TaReSn2S8 (Pmm2) was studied in r2SCAN+rVV10, where its mean atomic volume equals 21.0 Å3/atom.
Within PBE+U, LiEuB3S6 (Cc) is found to have a mean atomic volume of 21.5 Å3/atom.
A two-dimensional crystal of TlGaSeTe was studied in HSE, where its calculated VBM–CBM gap equals 0.28 eV.
Within GGA-PBE, BaSrTi2O6 (Cm) (-1.5% biaxial strain in the (001) plane) (remark: doubtful) is found to have a hole conductivity effective mass (directional harmonic mean) of 1.317 m_e.
Mg2Pb (Fm-3m) was studied in GGA-PBE (remark: doubtful), where its density of electronic states g(E) within roughly 0.2 eV on either side of the Fermi level equals 0.095 states/eV per atom.
CuGaSiO4 (Cc) (-1% biaxial strain in the (001) plane) was studied in r²SCAN, where its hole conductivity effective mass (directional harmonic mean) equals 6.502 m_e, its E_strained − E_unstrained equals 1.324 meV/atom and its mean in-plane stress (negative in compression) equals -1.927 GPa.
MgCdZnO3 (Cm) (+3% uniaxial strain along [001], other dimensions held) was studied in HSE06@PBE, where its calculated direct band gap equals 2.332 eV.
Rb2SnO2 (P212121) (-0.5% biaxial strain in the (001) plane) was studied in PBE0@PBE, where its calculated VBM–CBM gap equals 3.81 eV.